Simulation summary

Q: What does r²SCAN give for S_N-doped cubic BN (F-43m) at 6.25% N-site occupancy (5.3×10^21 cm^-3) (periodic array of neutral dopants, at the undoped r2SCAN lattice, no spin-orbit coupling) (remark: the same calculation in HSE06 missed its lab check; the Fermi level is uncertain)?
A: The Fermi level above the valence band edge is 5.548 eV.

Q: What does TASK on r²SCAN geometries give for InGaZnO4 (space group R3m) with 4% Zr substitution on the Zn sublattice (4.9×10²⁰ cm⁻³) (crystal with Ga and Zn in separate layers, periodic array of neutral dopants, at the undoped r2SCAN lattice, no spin-orbit coupling) (remark: the same calculation in HSE06 missed its lab check)?
A: The Fermi level above the valence band edge is 3.685 eV, the rise of the absorption edge is 1.023 eV, the optical effective mass of the electrons is 0.421 m_e and the unscreened plasma energy is 1.79 eV.

Q: What does LAK on r²SCAN geometries give for Zn2SnO4 (P4122) with Sb on 12.5% of the Sn sites (1.5×10²¹ cm⁻³) (periodic array of neutral dopants, at the undoped r2SCAN lattice, no spin-orbit coupling) (remark: the same calculation in HSE06 missed its lab check; the Fermi level is uncertain)?
A: The Fermi level above the valence band edge is 3.508 eV and the rise of the absorption edge is 1.240 eV.

Task: estimate the LAK on r²SCAN geometries result for S-doped AlP (F-43m, 6.25% of P sites substituted, 1.5×10²¹ cm⁻³) (periodic array of neutral dopants, at the undoped r2SCAN lattice, no spin-orbit coupling) (remark: the same calculation in HSE06 missed its lab check).
Answer: Fermi level above the valence band edge 2.914 eV, optical effective mass of the electrons 0.481 m_e and unscreened plasma energy 2.09 eV

Task: estimate the TASK on r²SCAN geometries result for InAlP2 (P-4m2) with Te on 3.12% of the P sites (6.8×10²⁰ cm⁻³) (ordered alloy, periodic array of neutral dopants, at the undoped r2SCAN lattice, no spin-orbit coupling) (remark: the same calculation in HSE06 missed its lab check; the sampled k-points may miss some valleys).
Answer: Fermi level above the valence band edge 2.686 eV, optical effective mass of the electrons 0.450 m_e and unscreened plasma energy 1.44 eV